Simulation summary

Formula, Space group, System, Method, Bader charge of the As atom in charge state +5 [e], Bader charge of the As atom in charge state +3 [e], Bader charge of the As atom in charge state +1 [e], Bader charge of the As atom in charge state -1 [e], Bader charge of the As atom in charge state -3 [e]
stibnite Sb2S3, Pnma, interstitial As, r2SCAN+rVV10, 0.82, 0.67, 0.51, -0.11, -0.13